First-principles data

[r²SCAN] hexagonal Al2Ir (space group P-62m, hexagonal): ΔHf = -0.8 eV per atom
[PBEsol] rhombohedral AgNi2Ru (space group R-3m, rhombohedral): bulk elastic modulus = 207 GPa
[PBEsol] tetragonal ThSiSe (space group I4/mmm, tetragonal), +3% shear strain between [110] and [001] (remark: without LO-TO splitting): highest-frequency Γ mode without LO–TO splitting = 307 cm⁻¹
[rigid-ion Morse (force field)] tetragonal ZnMgO2 (space group P-4m2, tetragonal), -2% uniaxial strain along [001]: mean atomic volume = 12 Å^3/atom
[MS0] trigonal Ba3OTe2 (space group P-3m1, trigonal): electron effective mass m* = 0.43 m_0
[PBEsol] orthorhombic CdCa2O3 (space group Immm, orthorhombic): static dielectric constant = 16
[r²SCAN] Cd2Al (space group Cmmm) (remark: without LO-TO splitting): highest-frequency Γ mode without LO–TO splitting = 197 cm⁻¹
[r²SCAN] rhombohedral ZnCuIrSr (space group R3m, rhombohedral) (remark: doubtful): Drude plasma frequency for light polarized along c = 2.518 eV, ρ0 × λ (∥ c) = 44.38 10⁻¹⁶ Ω m²
[PET-OMAD-S (machine-learned potential)] Cs2PbCl3I (space group I4mm): ΔHf = -1.6 eV per atom
[r²SCAN] hexagonal Ru5Re3 (space group P-6m2, hexagonal): theoretical band gap = 0.0 eV
[HSE06] trigonal Hg2Cd2SeTe3 (space group P3m1, trigonal) (remark: doubtful: the gap is so narrow that the bands may be inverted): hole conductivity effective mass (directional harmonic mean) = 0.096 m_0
[optB88-vdW] Ti4RuIrSi4 (space group C2/m): density of states N(E) averaged over approximately EF ± 0.4 eV = 0.763 states/eV per atom, Ti2IrSi2–Ti2RuSi2 mixing energy (Immm endmembers as reference) = -0.192 meV/atom
[HSE06] tetragonal Ba2Sb (space group I4/mmm, tetragonal): ΔHf = -1.0 eV per atom
[HSE06] cubic CuPdScY (space group F-43m, cubic): lowest zone-centre optic mode frequency (negative when imaginary) = 67.28 cm⁻¹
[HSE06] orthorhombic MoNb2Ta4 (space group Cmmm, orthorhombic): theoretical band gap = 0.0 eV
[r²SCAN] chalcopyrite copper gallium diselenide (remark: without LO-TO splitting): highest-frequency Γ mode without LO–TO splitting = 245 cm⁻¹; vs experiment: highest zone-centre phonon = 273 cm⁻¹ (chalcopyrite, single crystal, E mode, Raman)